Sc₂CS (I4̄2d) by DD-r²SCANH → calculated smallest direct gap 2.026 eV
Ag4CaP2 (R-3m) by HSE → calculated band gap 0.00 eV
Sc5FeSe6 (P-31m), on the lattice of Sc5FeTe6 by r²SCAN (remark: doubtful: the cells may be in different spin or electronic states, so their differences needn't come from the stated change) → lowest optical phonon at the zone centre (negative if imaginary) -174.9 cm⁻¹
alpha-PbO2 (Pbcn), -1% uniaxial strain along [100] by PET-OMAD-S+D3(BJ) (machine-learned potential) → energy relative to the unstrained cell 0.354 meV/atom, uniaxial stress, positive in tension -0.816 GPa
Al₅Ge₃ (P1) by HSE (remark: doubtful: it relaxed to a cell whose proportions differ from the given one's by over 8%) → density of states within about 0.2 eV of the Fermi level 0.175 states/eV per atom
4H-ZnS (P6₃mc), under biaxial strain of +3.6% in the (0001) plane by PET-OMat-S (machine-learned potential) → energy relative to the unstrained cell 22.55 meV/atom, mean in-plane stress, positive in tension 4.651 GPa
In₂Ga₂N₃Sb (R3m) by r²SCAN → volume 17.3 Å³ per atom
HfNbTi₂C₄ (P2/m) by r²SCAN → formation energy -0.98 eV per atom